Calculated properties

## COOH adsorbed on Mo(321) precovered with 9.0 CO per nm², 1.11 nm² cell
rev-vdW-DF2 results
remark: the layer rearranges into a higher form than its reference, and a lower one may exist; the layer has a lower arrangement that the search missed; the search may have missed a lower arrangement of the layer
d(O_ads–Mo_surf), shortest: 2.16 angstrom
d(C_ads–Mo_surf), shortest: 2.15 angstrom
longest O-C bond length in the adsorbate: 1.33 angstrom
r(O–H) within the adsorbate: 1.00 angstrom